DFT results

r²SCAN+rVV10 gives the platinum(111)/baryte-type barium sulfate (100) interface (remark: this method failed a lab check: a work of adhesion's change between two substrates) an interfacial work of separation of 0.54 J/m^2, a work of adhesion W$_{ad}$ (at most 2γ_metal) of 0.54 J/m^2 and a Young's contact angle of 138 degrees.
r²SCAN+rVV10 predicts that an orthorhombic BaPd(010)/cubic cadmium telluride (110) stack has a shortest interatomic distance across the interface of 2.65 Å and a potential step due to the interface dipole of -2.26 eV.
r²SCAN predicts that 6H-SiC(0001) with a dicopper antimonide overlayer has an energy per unit interface area of 1.69 J/m^2.
r²SCAN+rVV10 gives a cubic SiGe(110)/rhombohedral KPrTe$_{2}$(10$\bar{1}$4) stack an interfacial work of separation of 0.66 J/m^2, a shortest interatomic distance across the interface of 2.64 Å and a potential step due to the interface dipole of 0.88 eV.
r²SCAN with HSE06 band edges gives Mo$_{3}$Zn deposited on a-ZrO$_{2}$ (remark: a learned potential made the glass; doubtful) a Φ$_{Bp}$ of 3.91 eV.
r²SCAN gives Cd$_{2}$SeTe(110) with a TiGa$_{3}$ overlayer an energy per unit interface area of 0.96 J/m^2.
r²SCAN+rVV10 predicts that the gold(111)/Sn-terminated orthorhombic perovskite-type strontium stannate (010) interface has an interfacial separation of 2.27 Å.
r²SCAN gives MgCu2 on AlSb(001) an energy per unit interface area of 0.74 J/m^2.
HSE06 + spin-orbit coupling gives a Ga$_{0.875}$Al$_{0.125}$P/Ga$_{0.75}$Al$_{0.25}$P heterostructure grown on GaP(001) a conduction band offset E$_{c}$(Ga0.75Al0.25P) − E$_{c}$(Ga0.875Al0.125P) of -0.077 eV, a valence band offset E$_{v}$(Ga0.875Al0.125P) − E$_{v}$(Ga0.75Al0.25P) of 0.073 eV, a calculated E$_{g}$(Ga0.875Al0.125P) of 2.230 eV and a calculated E$_{g}$(Ga0.75Al0.25P) of 2.226 eV.
r²SCAN+rVV10 predicts that Fm-3m Rh2P(110) on P63mc AlN(11-20) (remark: this method failed a lab check: work of separation) has an interfacial work of separation of 2.00 J/m^2.
r²SCAN+rVV10 predicts that a cubic NiMnSb(110)/cubic titanium cobalt antimonide (110) stack (remark: this method failed a lab check: work of separation) has an interfacial work of separation of 3.58 J/m^2.
r²SCAN+rVV10 with HSE06 band edges predicts that the monoclinic molybdenum ditelluride (001)/orthorhombic molybdenum trioxide (100) contact (remark: this method failed a lab check: a barrier's change between two metals on one substrate) has a Φ$_{Bn}$ of 0.30 eV and a Φ$_{Bp}$ of 2.91 eV.
r²SCAN with HSE06 band edges gives silicon(111) with a calcium monosilicide overlayer, with interfacial Se (remark: this method failed its lab check) a Φ$_{Bn}$ of 0.76 eV and a Φ$_{Bp}$ of 0.36 eV.
r²SCAN+rVV10 predicts that I41md NbP(101) on I-42d CuPN2(110) (remark: this method failed a lab check: work of separation) has an interfacial work of separation of 2.56 J/m^2.
r²SCAN+rVV10 predicts that a D019 trititanium aluminide (10$\bar{1}$0)/monoclinic SrBi$_{2}$O$_{4}$(100) stack (remark: this method failed a lab check: work of separation) has an interfacial work of separation of 1.33 J/m^2.
r²SCAN+rVV10 gives a B1 lanthanum bismuthide (100)/monoclinic magnesium tungstate (010) stack a shortest interatomic distance across the interface of 2.71 Å and a potential step due to the interface dipole of 0.37 eV.